Compound; Space group; System; Functional; Remark; Result
CaGe2 (calcium digermanide); -; thin (11-20)-oriented layer, ~10 Å thick, outermost Ca replaced by Sr; PBEsol; -; E_vac − E_F 3.14 eV
MnGa2O4 (manganese gallium oxide); C2/m; (110) slab, t_film = 14.3 Å; PBEsol; "not the ground state; doubtful: the gap is so narrow that the bands may be crossed or inverted"; calculated energy band gap 0.02 eV
CrPt3; I4/mmm; neutral Pt-on-Cr antisite, 32 atoms/cell; PBEsol; -; "mean radial shift ⟨Δr⟩ of the defect's first neighbours (negative if inward) 0.037 Å; largest displacement of a host atom 0.059 Å"
(10-10) RbBS2 surface; R-3c; t_film = 7.6 Å; HSE06; -; E_vac − E_CBM 1.53 eV
MgRh6Si4; P-6m2; neutral vacant Rh site (5-fold site), 33 atoms per supercell, pure elements as reference; HSE06; doubtful: it includes the strain energy of another functional's geometry; energy of formation 2.74 eV
NiC4N6 (Ni(dca)2); P4_2/mnm; Sb replacing Ni, sublattice concentration 1/4; PBEsol; -; substitutional energy 1.10 eV
Sc4SiPS2; I-4m2; (100) surface, 5.2 Å film; r²SCAN; -; E_vac − E_F 3.54 eV
Au2CdSiSe4; Pmn21; -; vdW-DF-cx; -; calculated energy band gap 0.89 eV